DD-PBE0 on HSE06 geometries gives O on C's site next to a vacancy of Si in 4H-SiC (space group P63mc) (4H polytype, charge -1, spin 1/2, on the hexagonal site of C and the quasi-cubic site of Si, about C1 symmetry, nucleus: C with 4 Si at 1.88 to 1.90 Å, 2.92 Å from the atom with the most spin) an isotropic ¹³C hyperfine coupling a of 19.0 MHz, an axial ¹³C hyperfine coupling b (A∥ = a + 2b) of 3.99 MHz and a net spin on the atom (in its Voronoi cell) of 0.037 electrons.